Calculated properties

r2SCAN meta-GGA run on trigonal Si2GeSn in No. 156, H_i× center, 36-atom cell, from the pure elements (remark: doubtful: it includes the strain energy of another functional's geometry) finished: E_f = 1.08 eV
GGA-PBEsol run on orthorhombic GeSi3 in No. 51, Ge_i× center, 32-atom cell, Si-rich (remark: doubtful: a label or description may not fit the structure that was computed) finished: E_f = 3.15 eV